DFT results

V2W4CN5 (P3m1, #156) | r²SCAN | electronic DOS in a window of about ±0.4 eV centered on the Fermi energy 0.358 states/eV per atom
TiW6 (R-3m, #166), neutral W_Ti defect, Ti-rich case, periodic cell with 28 atoms | vdW-DF3-opt2 (remark: doubtful: it includes the strain energy of another functional's geometry) | formation energy 0.57 eV
TiCuGeSi (P4/nmm), (100) surface, 10.8 Å film | r²SCAN | electronic DOS in a window of about ±0.2 eV centered on the Fermi energy 0.605 states/eV per atom
NbW3S4Se4 (P-6m2, #187), neutral W_Se defect (site 2 of 2), 36-atom supercell, elemental reference states | rev-vdW-DF2 | formation energy 4.51 eV
Pd8CuIn2, slab cut parallel to the (100) plane, ~13 Å thick, indexed on the ordered crystal's axes, outermost In replaced by Ga | SG4 | electronic DOS in a window of about ±0.2 eV centered on the Fermi energy 0.605 states/eV per atom
Sn4S3Se3Te2 (Pm) | HSE06+D3(BJ) | electronic DOS in a window of about ±0.4 eV centered on the Fermi energy 0.119 states/eV per atom
Mg2RuSn (P6_3/mmc, #194), neutral Mg_Ru defect, 32-atom supercell | r²SCAN+rVV10 (remark: doubtful: the average over energy may be far from the value at the Fermi level itself, and can even change the other way) | electronic DOS in a window of about ±0.4 eV centered on the Fermi energy 0.505 states/eV per atom
HgZn3S4 (Pm, #6), neutral Va_Zn defect (site 1 of 6), 32-atom supercell | r²SCAN | mean outward displacement of first-shell atoms from the defect site -0.049 Å | largest displacement magnitude among host-lattice atoms 0.247 Å
Ca4BiTe2Br (100) surface (I4/mmm, #139), film 9.4 angstroms in thickness | rev-vdW-DF2 (remark: doubtful: it includes the strain energy of another functional's geometry) | surface formation energy 0.46 J m⁻²
BaPbOsO6 (P312), neutral Pb interstitial, 27-atom cell | mBJ | computed largest energy gap near the Fermi level 0.794 eV | computed E_gap (HOMO-LUMO) 0.794 eV
GdNbO4 (I41/a), (101) surface, 4.7 Å film | HISS | largest local spin magnetic moment μ_spin 6.890 Bohr magnetons
YFe2BSi (I4mm), (100) surface, 3.7 Å film | HISS | electronic DOS in a window of about ±0.2 eV centered on the Fermi energy 0.343 states/eV per atom | largest local spin magnetic moment μ_spin 2.852 Bohr magnetons